Y4Mg2Se3S5 [R3m] was studied in r2SCAN, where its density equals 3.66 g/cm³, its energy above competing phases equals 20 meV/atom and its cohesive energy equals 5.12 eV/atom. Within r²SCAN+U, Cs2PbMnCl6 [Fm-3m] is found to have a density of 3.94 g/cm³. LaGdF6 [P-6m2] was studied in r2SCAN, where its density equals 6.58 g/cm³, its energy above competing phases equals 49 meV/atom and its cohesive energy equals 6.06 eV/atom. La$_3$V$_2$N$_6$ [I4/mmm] (treated as non-magnetic) was studied in r2SCAN, where its density equals 6.58 g/cm³, its cohesive energy equals 6.07 eV/atom and its states at Fermi level equals 0.249 per eV per atom. BaZnSb [P4/nmm] was studied in r2SCAN, where its density equals 5.81 g/cm³, its energy above competing phases equals 208 meV/atom, its cohesive energy equals 2.72 eV/atom and its states at Fermi level equals 0.57 per eV per atom. ScRu$_2$Pd$_2$Al$_3$ [R3m] was studied in r2SCAN, where its density equals 7.84 g/cm³, its energy above competing phases equals 10 meV/atom, its cohesive energy equals 5.30 eV/atom and its states at Fermi level equals 0.33 per eV per atom. Within BEEF-vdW, LaYCI2 [R3m] is found to have a density of 5.29 g/cm³. ThUF9 [P422] was studied in r2SCAN, where its density equals 7.70 g/cm³ and its cohesive energy equals 5.77 eV/atom. Tl$_2$Cu$_8$S$_7$ [I$\bar{4}$m2] was studied in r²SCAN+rVV10, where its density equals 6.35 g/cm³, its energy above competing phases equals 2 meV/atom, its cohesive energy equals 3.81 eV/atom and its states at Fermi level equals 0.62 per eV per atom. RuB [I4$_1$md] was studied in r2SCAN, where its density equals 9.22 g/cm³, its cohesive energy equals 6.58 eV/atom and its states at Fermi level equals 0.32 per eV per atom. Within r2SCAN, CaYAlO$_4$ [I4mm] is found to have a density of 4.67 g/cm³, an energy above competing phases of 16 meV/atom and a cohesive energy of 6.53 eV/atom. Within optB88-vdW, Pd2Se3S [P21] is found to have a density of 6.13 g/cm³ and a states at Fermi level of 0.08 per eV per atom. C14 TaCr$_2$ was studied in PBE, where its density equals 11.34 g/cm³, its energy above competing phases equals 10 meV/atom, its cohesive energy equals 5.57 eV/atom and its states at Fermi level equals 0.86 per eV per atom. Experimentally, it has a density of 11.2 g/cm³ (C14). PICl$_6$ [P1] was studied in r²SCAN+D4, where its density equals 2.39 g/cm³. In experiments on PICl6 (tetragonal, P-421m), the density is 2.53 g/cm³ (single crystal, X-ray density from lattice constants, X-ray diffraction). Cu3Te [R-3m] was studied in rev-vdW-DF2, where its density equals 7.92 g/cm³ and its states at Fermi level equals 0.411 per eV per atom. Within r2SCAN, K$_2$BeF$_4$ [Fddd] is found to have a density of 2.42 g/cm³ and a cohesive energy of 4.56 eV/atom.